First-principles data

Crystal	Space group	Case	Theory	Remark	Mean distance to the nearest neighbour [Å]	Distance between the film's outermost nuclei [Å]	Shortest distance between two atoms [Å]
monoclinic InGa₂P₃ (100)	C2/m	17.9 Å thick film	HSE06	-	2.334	16.95	2.193
rhombohedral MgSc₄AgZn₂ (11-20)	R-3m	9.6 Å thick film	r2SCAN	-	2.836	7.911	2.759
ScCrO3	Pnma	(001) surface, 10.0 Å film	HSE06	not the ground state	1.960	9.043	1.873
monoclinic RhAsP (001)	P2₁/c	11.0 Å thick film	r2SCAN	-	2.292	9.190	2.235
orthorhombic Nb₅Al (010)	Cmmm	20.4 Å thick film	r2SCAN	-	2.793	18.12	2.715
monoclinic BaI₂O₆ (110)	C2/c	12.3 Å thick film	HSE06	-	1.897	11.85	1.784
tetragonal Pt₃Cu (110)	P4/mmm	9.7 Å thick film	r2SCAN	-	2.651	7.678	2.609
orthorhombic In₄GeS₃ (100)	Pmmn	13.9 Å thick film	r2SCAN	-	2.632	11.59	2.547
orthorhombic Cd₂ZnSeTe₂ (010)	Cmc2₁	7.6 Å thick film	HSE06	-	2.567	5.641	2.341
tetragonal MgRh₂Zn₂ (100)	P4/mbm	10.3 Å thick film	r2SCAN	-	2.552	9.162	2.474
GaSn2Sb	I-42d	(110) surface, 4.5 Å film	r2SCAN	-	2.867	3.025	2.778
CaMg2Cu4	I4/mmm	(100) surface, 13.1 Å film	r2SCAN	-	2.544	11.98	2.338